Calculated properties

| Compound | Space group | System | Theory | Remark | Result |
|---|---|---|---|---|---|
| amorphous In-Ga mixed oxide with a molar In-to-Ga ratio of 1:5 | - | Ga atom (bonded to 4 O; 3.83 Å from the defect) at an O vacancy holding one H (charge +1; as H on metal; the missing O was bonded to 3 Ga; nearest metals Ga at 2.0 Å, Ga at 2.1 Å, Ga at 2.2 Å, In at 3.5 Å and In at 3.7 Å) | LAK on r²SCAN geometries | such values missed their lab check; a learned potential made the glass; the sign means little, as η is near 1 | quadrupole interaction constant C_Q of the ⁷¹Ga nucleus 15.5 MHz |
| O dangling bond with two Hf back bonds close to the interface of amorphous HfO2 on monolayer MoS2 | - | 1.2 Å into the amorphous HfO2 from interface 1, total charge 0, reaction: O-H + H′2 → O-H′ + HH′ | HISS + transition-state theory with a kT/h prefactor | one path at one site in one model; not checked against measurements | log10 k_f (k_f in s⁻¹, ZPE-corrected) at 125 °C -3.9; log10 k_f (k_f in s⁻¹, ZPE-corrected) at 400 °C 3.2; log10(k_reverse [s⁻¹]) at 125 °C, incl. ZPE -3.9; log10(k_reverse [s⁻¹]) at 400 °C, incl. ZPE 3.2 |
| amorphous In-Zn mixed oxide with a molar In-to-Zn ratio of 1:2 | - | O atom (bonded to 1 In and 3 Zn; 3.62 Å from the defect) at interstitial H (charge +1; as a hydroxyl; nearest metals Zn at 2.5 Å, Zn at 2.6 Å, Zn at 2.6 Å, Zn at 2.7 Å and Zn at 2.9 Å) | r2SCAN | not checked against measurements; a learned potential made the glass; without the cell's charged background, about 0.2 eV higher per unit of positive charge; with the core hole its sign may differ | initial-state O 1s core-level shift (CLS) from the mean O binding energy in the defect-free film 0.14 eV; ΔE_B(O 1s, initial state) with respect to the same site in the defect-free cell 0.11 eV |
| formation of MoH(CH2CHCHCH2)2(SiHCl2) from Mo(CH2CHCHCH2)2 and SiH2Cl2 by gas-phase oxidative addition | - | - | ωB97X-D3(BJ) | the bond is only partly broken in the product | Si···H separation in the product after cleavage of this bond 1.84 Å; Mayer bond order between the formerly bonded Si and H atoms in the product 0.27; distance between the newly bonded Mo and Si atoms in the product 2.42 Å; product Mayer bond order for the newly created Mo–Si bond 0.88; distance between the newly bonded Mo and H atoms in the product 1.70 Å; product Mayer bond order for the newly created Mo–H bond 0.62 |
| NiAl3 | Pnma, #62 | cementite-type structure, axes c < a < b, in shear on (010) along [100], other stresses relaxed | r2SCAN | - | deformation energy (1.4% strain in shear) 0.6 meV/atom; deformation energy (3.5% strain in shear) 3.7 meV/atom; deformation energy (7% strain in shear) 14.9 meV/atom; deformation energy (10.5% strain in shear) 34.1 meV/atom; deformation energy (14% strain in shear) 61.0 meV/atom; deformation energy (17.5% strain in shear) 93.8 meV/atom |
| MoCl5 adsorbed on bare TiN(111), ending in Ti | - | coverage 1.08 per nm², reacted: split into MoCl (on Ti) and 4 × Cl (on Ti), 4 Mo-Cl bonds opened | rev-vdW-DF2 | the same calculation in r2SCAN+rVV10 missed its lab check; other products may be lower | ΔE_ads, reactive, from the gas phase (exothermic < 0) -12.12 eV |
| clean wz-ZnO(10-10) surface | - | ordered monolayer of the carboxylic acid C19H38O2 (R-COOH → RCOO* + H*, R = octadecyl, H* on a surface anion), 1-molecule cell, 2.98 molecules/nm² | optB88-vdW on rev-vdW-DF2 geometries | this kind of calculation missed its lab check; such changes were mostly too negative | coating-induced work function change Δφ from the vacuum level shift under flat-band conditions -0.77 eV |
| hydroxylated α-Al2O3(0001) with 15.3 bridging OH/nm² | - | reaction O-AlH2(NEtMe2)* + H2O → O-AlH(OH)(NEtMe2)* + H2 (co-reactant's ligand exchange; following O-H* + AlH3(NEtMe2) → O-AlH2(NEtMe2)* + H2; the grafted Al is bonded to one O and one OH of the surface), periodic surface cell, 1.37 nm² | transition-state theory on r²SCAN+rVV10 | this method missed its lab check on barriers; other bonds change too | log10 of the rate coefficient in s⁻¹ for crossing the barrier out of the adsorbed state at 400 °C 9.4 |
| aqueous reaction Si(OH)2(OSiH3)(C(CH3)3) + H3PO4 → Si(OH)2(C(CH3)3)(OP(O)(OH)2) + SiH3(OH) | - | pure water as a continuum only, non-dissociated solutes at 1 mol/L | DLPNO-CCSD(T)/CBS//B3LYP-D4 plus ωB97M-V/SMD solvation | checked against only a few measurements | reaction Gibbs energy Δ_rG at 25 °C 8.3 kJ/mol |
| niobium (110) surface, bare before adsorption, with 9.8 × 10¹⁴ I atoms/cm² adsorbed | - | 0.92 nm^2 surface supercell | rev-vdW-DF2//r²SCAN+rVV10 | a rebuilt layer, which a real surface needn't reach; r2SCAN+rVV10 missed its lab check on level shifts | work function Φ 5.17 eV; work function change relative to the unmodified surface 0.45 eV |
| the reaction Ru(EtCp)(dmpd)* → Ru(EtCp)* + dmpd* on Ru(10-15) precovered with 5.9 O per nm² | - | 1.69 nm² cell, dmpd: 2,4-dimethylpentadienyl | RPBE//rev-vdW-DF2 | the layer rearranges into a higher form than its reference, and a lower one may exist; the barrier may be far too high, as the path may not begin at the reactant's lowest pose; the search may have missed a lower arrangement of the layer | activation energy (E_a) relative to the adsorbed reactant state 0.80 eV |
| wurtzite AlN | - | W_Al defect, charge -1, spin 2, about Cs symmetry, nucleus: W with 4 N at 2.03 to 2.17 Å, part of the defect and with the most spin | HSE06 | transition-metal guests' couplings missed their lab check; sensitive to the k-mesh; much of the isotropic part may be the PAW potential's error; the PAW potential made test molecules' isotropic parts too large; the orbital term is left out, and may be large; the isotropic part lacks core polarization; in a test radical the isotropic part was over 25% off the all-electron value | A_iso(¹⁸³W) -18.3 MHz |
| baddeleyite (ZrO2) | - | Ni_Zr defect, charge -2, spin 1, about C1 symmetry, nucleus: Ni with 5 O at 1.98 to 2.27 Å, part of the defect and with the most spin | HSE06 | - | local spin population from Voronoi analysis 1.767 electrons; local s-channel spin population (PAW-sphere projection) 0.003 electrons; p-projected spin magnetization within the atom's PAW sphere 0.004 electrons; d-projected spin magnetization within the atom's PAW sphere 1.737 electrons |
| amorphous indium gallium zinc oxide with an atomic ratio of In:Ga:Zn = 2:1:3 | - | O atom (bonded to 1 Ga and 3 Zn; 3.50 Å from the defect) at interstitial H (charge -1; as H on metal; nearest metals Zn at 1.6 Å, In at 1.9 Å, Zn at 2.4 Å, Zn at 2.5 Å and Ga at 2.9 Å) | LAK on r²SCAN geometries | such values missed their lab check; a learned potential made the glass; usually not the lowest form at this charge | ¹⁷O C_Q 2.36 MHz |
| tetragonal SrTiO3 | I4/mcm, #140 | Ir_Ti defect, M_tot = 3 μ_B at q = +2, M_tot = 2 μ_B at q = +1 | HISS | depends on the cell's size; may include a distortion of the host itself; such values missed their lab check | reorganisation energy λ for q = +2, starting at the q = +1 equilibrium geometry 0.95 eV; Huang–Rhys factor in charge state +2, starting from the geometry of charge state +1 17; energy of the effective phonon mode at charge +2, 1D configuration coordinate for the +2/+1 transition 46 meV; reorganisation energy λ for q = +1, starting at the q = +2 equilibrium geometry 0.98 eV; Huang–Rhys factor in charge state +1, starting from the geometry of charge state +2 17; energy of the effective phonon mode at charge +1, 1D configuration coordinate for the +2/+1 transition 48 meV |
| amorphous Si3N4 surface terminated with 4.3 NH2 and 4.3 NH per nm² | - | etch step (*N)3SiF + HF(g) + HF(g) → (*N)2SiF2 + *NH + HF(g) (HF breaking the Si-N back bond, with a second HF as the proton's relay), Si center, neighbors before reaction F (1.60 Å), N (1.73 Å), N (1.76 Å) and N (1.78 Å), scission of the 1.78 Å bond, 1.16 nm² cell | r²SCAN+rVV10 | one patch of a glass that a learned potential made; one site of one small amorphous model; the surface is metastable, as it has a lower form | HOMO level of the slab before the etch step (E_vac = 0) -4.91 eV; lowest unoccupied level of the slab relative to the vacuum level before reaction -1.03 eV |
| AlAs (F-43m) with Se on 3.12% of the As sites (6.8×10²⁰ cm⁻³) | - | periodic array of neutral dopants, at the undoped r2SCAN lattice, no spin-orbit coupling | r2SCAN | not checked against measurements | E_F relative to the CB edge (undoped host, rigid bands, equal number of added electrons) 0.328 eV; Fermi-level DOS of the undoped crystal in the rigid-band approximation (RBA) at the same electron density n 3.6e+21 per eV per cm³ |
| bixbyite Y2O3 | - | Zr_Y–Hf_Y complex, charge +1, spin 1/2, on the Y site with 6 O at a mean 2.28 Å and the Y site with 6 O at a mean 2.28 Å, about C1 symmetry, nucleus: Zr with 6 O at 2.11 to 2.26 Å, part of the defect and with the most spin | DD-PBE0 on HSE06 geometries | hardly checked against measurements for such a metal; the orbital term is left out, and may be large; the isotropic part lacks core polarization | anisotropic component (A∥ − A_iso)/2 of the ⁹¹Zr hyperfine tensor -11.2 MHz |
| Sn_Mg-doped MgZnO2 (Pmc21) at 6.25% site fraction, 1.3×10²¹ Sn/cm³ | - | chemically ordered alloy, periodic neutral impurities, r2SCAN lattice of the undoped host, spin-orbit coupling neglected | LAK on r²SCAN geometries | not checked against measurements | conduction-band velocity normalised to the undoped value, after correction for supercell folding, at the energy to which one electron per dopant would fill the band 0.84; Bloch spectral weight of the unfolded CB where E_F would lie if each dopant donated one electron 74 %; proportion of conduction-band wavefunction weight on Sn sites at E_F assuming one electron per dopant 6.6 %; percentage contribution of the replaced atom to the undoped conduction band, at the level it would fill to if each dopant gave one electron 0.6 % |
| wurtzite-type Zn0.67Mg0.33O containing Ge at 4.17% of cation sites and charge-balancing cation vacancies at 4.17% of cation sites | - | zero stress, one Zn28Mg16Ge2O48 special quasirandom structure (SQS) | r²SCAN+rVV10 | - | effective coordination number (ECN) of Zn 3.9; average first-shell bond length of Zn 1.968 Å; effective coordination number (ECN) of Mg 4.0; average first-shell bond length of Mg 1.962 Å; effective coordination number (ECN) of Ge 3.9; average first-shell bond length of Ge 1.772 Å |
| (1,5-cyclooctadiene)(ethylcyclopentadienyl)iridium adsorbed on bare Ir(111) | - | non-dissociative adsorption, θ = 0.63 nm⁻² | r²SCAN+rVV10 | this method missed its lab check; partly dissociated, with a bond stretched by over 18% | adsorbate binding energy E_b (more negative = stronger binding) -1.78 eV |
| amorphous form of Ga2O3 | - | Ga atom (bonded to 4 O; 2.84 Å from the defect) at interstitial H (charge -1; as a hydroxyl; nearest metals Ga at 2.4 Å, Ga at 2.6 Å, Ga at 2.8 Å, Ga at 2.8 Å and Ga at 2.9 Å) | HSE06 on r²SCAN geometries | such values missed their lab check; a learned potential made the glass; metals trap two of the electrons; the sign means little, as η is near 1 | quadrupole interaction constant C_Q of the ⁷¹Ga nucleus 19.1 MHz |
| interstitial H in amorphous In-W-O with an In/W atomic ratio of 14/1 | - | simulation cell of 156 atoms, sample ID 2 | r2SCAN | a learned potential made the glass; not checked against measurements | arithmetic mean of the energies at all O sites, relative to the lowest-energy form found, at charge +1 0.59 eV; site-to-site energy standard deviation over all O sites, charge +1 0.30 eV |
| wet-chemical oxidation of silicon by an aqueous HCl/H2O2 mixture as modeled at the Si-Si bond of the SiH2(SiH3)-SiH3 cluster | - | 3 extra waters included explicitly, relative to the preassociated etchant at 1 M, single-step oxidation path | ωB97M-V/C-PCM//B3LYP-D4 | this method missed its lab check | log10 of the pseudo-first-order Eyring rate constant per bond in s⁻¹ at 25 °C and 1 mol/L preassociated etchant -11.6 |